Computed values

Calculations on Pd diffusion by exchange with a vacancy in tantalum nitride (P$\bar{6}$2m) (substitutional on the Ta site, paired with V_Ta) with optB86b-vdW on r2SCAN geometries (remark: not checked against measurements; may not be converged with the cell's size) yield a solute–vacancy binding enthalpy at 0 K (positive when the pair is bound) of 0.09 eV.
Calculations on Sb migration by the vacancy mechanism in PtAl2 (Fm-3m) (on Al's site, paired with a vacancy of Al) with r²SCAN (remark: not checked against measurements) yield a solute–vacancy binding enthalpy at 0 K (positive when the pair is bound) of 0.38 eV.
With optB86b-vdW on r2SCAN geometries, we obtain for Mn diffusion by exchange with a vacancy in Al3 Ni2 (P$\bar{3}$m1) (substitutional on the Al site, paired with V_Al) (remark: not checked against measurements) a solute–vacancy binding enthalpy at 0 K (positive when the pair is bound) of 0.04 eV.
With PBEsol on r2SCAN geometries, we obtain for Cu diffusion by exchange with a vacancy in titanium monosilicide (Pnma) (on the Si site, paired with a V_Si, axes b < c < a) (remark: not checked against measurements) a solute–vacancy binding enthalpy at 0 K (positive when the pair is bound) of -0.04 eV.
Calculations on Fe diffusion by exchange with a vacancy in ditungsten carbide (P$\bar{3}$1m) (substitutional on the W site, paired with V_W) with PBEsol on r2SCAN geometries (remark: not checked against measurements) yield a solute–vacancy binding enthalpy at 0 K (positive when the pair is bound) of 0.32 eV.
With optB86b-vdW on r2SCAN geometries, we obtain for Ag diffusion by exchange with a vacancy in niobium disilicide (P6$_2$22) (substitutional on the Nb site, paired with V_Nb) (remark: not checked against measurements) a solute–vacancy binding enthalpy at 0 K (positive when the pair is bound) of 0.15 eV.
With r²SCAN, we obtain for Sb diffusion by exchange with a vacancy in dinickel silicide (Pnma) (starting pair Sb_Ni–V_Ni, lowest pair with Sb at Si's site, cell axes with b < a < c) (remark: not checked against measurements; the host rearranges differently round the pair and the lone vacancy) a solute–vacancy binding enthalpy at 0 K (positive when the pair is bound) of 0.79 eV.
With optB86b-vdW on r2SCAN geometries, we obtain for Mg diffusion by exchange with a vacancy in Al1 Sc1 (Pm$\bar{3}$m) (substitutional on the Sc site, paired with V_Sc) (remark: not checked against measurements) a solute–vacancy binding enthalpy at 0 K (positive when the pair is bound) of 0.05 eV.
Calculations on Ge diffusion by exchange with a vacancy in vanadium nitride (P$\bar{6}$m2) (substitutional on the N site, paired with V_N) with r²SCAN (remark: not checked against measurements; a structure wasn't relaxed in its final electronic state) yield a solute–vacancy binding enthalpy at 0 K (positive when the pair is bound) of 0.58 eV.
Calculations on Rh diffusion by exchange with a vacancy in tantalum disilicide (P6$_2$22) (substitutional on the Si site, paired with V_Si) with PBEsol on r2SCAN geometries (remark: not checked against measurements) yield a solute–vacancy binding enthalpy at 0 K (positive when the pair is bound) of 0.24 eV.
With r²SCAN, we obtain for Pt diffusion by exchange with a vacancy in rhodium silicide (Pnma) (replacing silicon, paired with a silicon vacancy, b the shortest and c the longest axis) (remark: not checked against measurements) a solute–vacancy binding enthalpy at 0 K (positive when the pair is bound) of 0.52 eV.
Calculations on Os diffusion by exchange with a vacancy in rhodium aluminide (Pm$\bar{3}$m) (substitutional on the Rh site, paired with V_Rh) with optB86b-vdW on r2SCAN geometries (remark: not checked against measurements) yield a solute–vacancy binding enthalpy at 0 K (positive when the pair is bound) of -0.06 eV.
Calculations on Ge migration by the vacancy mechanism in Ti2CN (I41/amd) (an ordered alloy, on Ti's site, paired with a vacancy of Ti) with r²SCAN (remark: not checked against measurements) yield a solute–vacancy binding enthalpy at 0 K (positive when the pair is bound) of 0.32 eV.
Calculations on Mn migration by the vacancy mechanism in NbB2 (P6/mmm) (on Nb's site, paired with a vacancy of Nb) with optB86b-vdW on r2SCAN geometries (remark: not checked against measurements) yield a solute–vacancy binding enthalpy at 0 K (positive when the pair is bound) of 0.00 eV.